First-principles data

Crystal; Space group; System; Theory; Remark; Result; experimental value
pristine rhodium (111) substrate; -; N atom (bonded to O, and to 3 Rh of the surface) of intact adsorbed NO, areal coverage of 1.01 per square nanometer; r²SCAN+rVV10; -; "d_N-O 1.20 angstrom; minimum adsorbate–substrate bond length d(N–Rh) 2.00 angstrom; longest adsorbate–surface N–Rh bond 2.01 angstrom; z − z(top heavy atom of the adsorbate-free surface) 1.3 angstrom"; -
hydroxylated wurtzite ZnO(0001) surface with 5.6 OH per nm² in bridge sites; -; "In atom (in CH4InO; bonded to O and C, and to 2 O of the surface) of the adsorbed product of the step O-InMe2* + H2O → O-InMe(OH)* + CH4 (earlier: InMe3 binds at O-H and loses Me as CH4), areal coverage of 0.92 per square nanometer"; r²SCAN+rVV10; "the slab has an unscreened polarization field; the product may have lower forms"; "d_In-O 2.13 angstrom; d_In-C 2.15 angstrom; minimum adsorbate–substrate bond length d(In–O) 2.02 angstrom; longest adsorbate–surface In–O bond 2.15 angstrom; z − z(top heavy atom of the adsorbate-free surface) 1.5 angstrom"; -
bare Ru(0001); -; "HfCl4 adsorbed on a full inhibitor layer of 1,3-dimethylimidazol-2-ylidene (bound by IMe → C5H7N2* + ½ H2; 3.8 per nm²), less one molecule per cell,, 1.57 nm² cell"; r²SCAN+rVV10; -; "closest approach of the molecule's Cl to any surface Ru atom 2.44 angstrom; shortest distance from the molecule's Hf to an inhibitor's C 2.31 angstrom; closest approach of the molecule's Hf to any surface Ru atom 2.55 angstrom; precursor Hf height above the top non-hydrogen atom of the undisturbed layer -2.1 angstrom; Bader charge of the adsorbate -0.46 e"; -
amorphous In-Ga-Zn oxide (In:Ga:Zn = 2:1:1); -; "Zn atom (bonded to 4 O; 3.19 Å from the defect) at an O vacancy holding one H (charge -1; as H on metal; the missing O was bonded to 2 In and 1 Ga; nearest metals In at 1.9 Å, Ga at 2.1 Å, In at 2.3 Å, Zn at 2.7 Å and Zn at 3.2 Å)"; HSE06 on r²SCAN geometries; "such values missed their lab check; a learned potential made the glass; it may ionize in a larger cell; metals trap two of the electrons, and in HSE06 such forms are almost never as stable as charge +1"; ⁶⁷Zn quadrupole coupling constant (C_Q) 33.0 MHz; -
α-Al2O3; R-3c; interstitial P; DD-RSH-CAM; -; "dNN(P–O) at q = +5 1.61 angstrom; dNN(P–O) at q = +4 1.56 angstrom; dNN(P–O) at q = +3 1.57 angstrom; dNN(P–O) at q = +1 1.77 angstrom; dNN(P–O) at q = -1 1.61 angstrom; dNN(P–Al) at q = -3 2.14 angstrom"; -
Si(100)-(2×1) with the dangling bond of each dimer atom saturated by H; -; "band of the symmetric C-H stretch of CH2 bonded to C and Si (mixed with the symmetric C-H stretch of CH2 bonded to two C; one mode per cell) at the reacting site after the step Si-H* + Si(nPr)Cl3 → Si-Si(nPr)Cl2* + HCl, lateral cell size 1.2 nm²"; rev-vdW-DF2; the product may have lower forms; average length of the bonds undergoing the stretching vibration 1.107 angstrom; -
overall reaction Mo(PF3)6(g) + 6 (CH3)2NNH2(g) → Mo(s) + 12 HCN(g) + 6 PH3(g) + 18 HF(g); -; -; r²SCAN+rVV10//rev-vdW-DF2; this method missed its lab check, putting depositions too far uphill; "electronic contribution to the reaction energy 33.26 eV; reaction Gibbs energy at 200 °C with all gaseous species at partial pressures of 1 bar 8.51 eV; reaction Gibbs energy at 300 °C with all gaseous species at partial pressures of 1 bar 4.07 eV; reaction Gibbs energy at 400 °C with all gaseous species at partial pressures of 1 bar -0.38 eV"; -
Ru(0001) surface covered by disordered RuO2 with 3.8 OH/nm² (Ru native-oxide model); -; reaction O-H* + RuO4 → O-RuO3(OH)*, 1.57 nm² periodic slab, gas held at 10 Pa; transition-state theory on optB88-vdW//r²SCAN+rVV10; "r2SCAN+rVV10 missed its lab check on sticking probabilities; a structure isn't fully relaxed; includes a rearrangement of the surface; its electronic state is in doubt; one patch of a glass that a learned potential made"; "kB T² d ln k/dT for the reaction from the adsorbed state at 250 °C 0.61 eV; log10 of the first-order rate constant for reaction of the adsorbed species, in s⁻¹, at 250 °C 7.2; log10 of the gross forward rate per site in s⁻¹ at 250 °C, not corrected for the reverse reaction 4.3"; -
non-crystalline InGaZnO4 formed by cooling at 3 kelvin per picosecond; -; "O atom (bonded to 3 In and 1 Zn; 2.89 Å from the defect) at interstitial H (charge -1; as H on metal; nearest metals Zn at 1.8 Å, In at 2.0 Å, In at 2.4 Å, Ga at 2.7 Å and Ga at 2.7 Å)"; LAK on r²SCAN geometries; "such values missed their lab check; a learned potential made the glass; usually not the lowest form at this charge"; ¹⁷O NMR quadrupolar coupling parameter C_Q -2.15 MHz; -
GaN:Y (33.3 cat%), layered hexagonal structure with the layers fixed flat; -; Ga32Y16N48 SQS supercell, one configuration, coherent with wurtzite (0001) at +3% biaxial strain; r²SCAN+rVV10; not checked against measurements; "a lattice parameter 3.499 angstrom; c-axis lattice constant 4.880 angstrom"; -
a-GaZnO (Ga:Zn = 1:1); -; "Zn atom (neighbours O at 1.91, 1.91 and 2.00 Å; nearest metal Zn at 2.80 Å; 4.52 Å from the defect) at an O vacancy (charge +1; the missing O was bonded to 2 Ga and 1 Zn; nearest metals Ga at 1.9 Å, Zn at 1.9 Å, Ga at 2.5 Å, Zn at 3.0 Å and Ga at 3.4 Å)"; HSE06 on r²SCAN geometries; "not checked against measurements; a learned potential made the glass; the isotropic part lacks core polarization; this form is never the stable one in HSE06"; "isotropic ⁶⁷Zn hyperfine coupling constant 6.5 MHz; smallest-magnitude principal value of the ⁶⁷Zn hyperfine tensor 6.1 MHz; principal value of A(⁶⁷Zn) with the second-largest magnitude 6.3 MHz; ⁶⁷Zn HFC tensor principal value of greatest magnitude 7.2 MHz"; -
OC(O)CC(O)CFO adsorbed on Cu(111); -; -; rev-vdW-DF2; some starts fell apart, so it may be short-lived; "shortest interfacial O–Cu bond, adsorbate O to surface Cu 1.99 angstrom; shortest interfacial C–Cu bond, adsorbate C to surface Cu 1.99 angstrom; largest O-C bond length inside the adsorbate 1.37 angstrom; r_max(C–C), adsorbate-internal bonds 1.52 angstrom; C-F bond length of the adsorbed species 1.35 angstrom"; -
α-quartz SiO2; P3221, No. 154; nearest-neighbor Ge_Si–C_O pair, charge 0, spin 1, about C1 symmetry, nucleus: C with 1 Si at 1.79 Å and 1 Ge at 1.85 Å, part of the defect and with the most spin; r²SCAN on HSE06 geometries; in a test radical the isotropic part was over 25% off the all-electron value; "carbon-13 contact hyperfine coupling 202 MHz; b(¹³C) (where A∥ = a + 2b) -37.4 MHz"; -
amorphous HfO2 with 6.7 OH per nm²; -; "reaction O-H* + Hf(NEtMe)4 → O-Hf(NEtMe)3* + HNEtMe (Hf(NEtMe)4 = tetrakis(ethylmethylamido)hafnium) at a full inhibitor layer of aniline (bound by aniline + OH* → C6H6N* + H2O; 4.2 per nm²), less one molecule per cell,, 1.19 nm² cell"; r²SCAN+rVV10; "not checked against measurements; a surface atom is drawn up, over an unknown barrier; an unconfirmed saddle; crowded by its periodic images; one patch of a glass that a learned potential made"; activation barrier from the adsorbed state 1.27 eV; -
wurtzite Al0.83Sc0.17N with Y on 16.7% of the cation sites; -; stress-free, one quasi-random Al32Sc8Y8N48 cell, single domain; r²SCAN+rVV10; not checked against measurements; "piezoelectric coefficient e33 2.25 C/m²; piezoelectric coefficient e31 -0.73 C/m²; piezoelectric coefficient e15 -0.35 C/m²; thin-film piezoelectric stress constant e31,f (clamped) -1.99 C/m²"; -
YAl3N4; Cm, No. 8; point defect La_Al, chemically ordered alloy, 2a site, 4 N neighbors, mean bond length 1.96 Å; DFT (r2SCAN); -; Bader charge on La for defect charge state q = 0 1.82 e; -
Br-atom loss on electron ionization of gaseous BFBr2 (products: BFBr⁺ + Br + 2 e⁻); -; -; r²SCAN-D4//ωB97X-D3(BJ); not checked against measurements; 0 K thermochemical limit for the reaction 12.08 eV; -
cubic diamond (C); -; -; DFT (PBEsol); -; unit-cell parameter a 3.555 angstrom; a = 3.56 Å (diamond, 298 K)
(0001)-oriented β-Si3N4 with surface concentrations of 6.0 × 10¹⁴ NH2/cm² and 6.0 × 10¹⁴ NH/cm²; -; "N atom (in CH5AlN; bonded to 2 H and Al; accepting 3 H bonds from N) of the adsorbed product of the step N-AlMe2* + NH3 → N-AlMe(NH2)* + CH4 (earlier: AlMe3 monomer binds at N-H and loses Me as CH4), areal coverage of 0.67 per square nanometer"; PBEsol ΔSCF on r²SCAN+rVV10 geometries; "not checked against measurements; the product may have lower forms"; XPS chemical shift of N 1s vs. N bonded to 3 H in NH3(g) -3.71 eV; -
the reaction MoH(NH2)Cp2* → Mo(NH2)Cp2* + H* on Mo/N-terminated β-Mo2N(001); -; -; r²SCAN+rVV10//rev-vdW-DF2; this method puts whole depositions too far uphill; energy change of the surface reaction, each species adsorbed on its own 0.10 eV; -
reactant complex of the gas-phase abstraction Ru(EtCp)2 + OH → Ru(cyclo[C(CHCH3)CHCHCHCH])(EtCp) + H2O; -; doublet spin state; r²SCAN-D4//ωB97X-D3(BJ); not checked against measurements; 298 K enthalpy referenced to the isolated reactants -25.2 kJ mol⁻¹; -
Ce-substituted Pca2₁ Hf0.5Zr0.5O2, 6.25% of cation sites; -; single-domain (111) epitaxial film at -1% in-plane biaxial strain, single Hf15Zr15Ce2O64 SQS, 1 ∥ long axis, 3 ∥ polarization defined relative to the fluorite phase; DFT (PBEsol); not checked against measurements; substrate-clamped piezoelectric constant d33,f in the out-of-plane direction -3.03 pm/V; -
the gas-phase dissociative ionization e⁻ + GaMe2(tBu) → GaMe2 + tBu⁺ + 2 e⁻; -; -; r²SCAN-D4//ωB97X-D3(BJ); not checked against measurements; 0 K thermochemical limit for the reaction 9.20 eV; -
Si etch reaction in which HO2⁻(aq) cleaves the Si-Si bond of the model cluster Si(SiH3)(OH)2-SiH3 and retains its own O-O bond; -; 3 additional explicit water molecules, 1 M etchant, associative mechanism; ωB97M-V/SMD//B3LYP-D4; this method missed its lab check; "ΔE‡_elec(gas) contribution to ΔG‡ (25 °C) 41.9 kJ mol⁻¹; contribution of implicit solvation to the free energy of activation at 25 °C -15.1 kJ mol⁻¹; ZPE correction to the activation free energy at 25 °C -1.1 kJ mol⁻¹; ΔH‡_thermal (25 °C, excl. ZPE) -1.1 kJ mol⁻¹; −TΔS‡ at 25 °C 1.2 kJ mol⁻¹"; -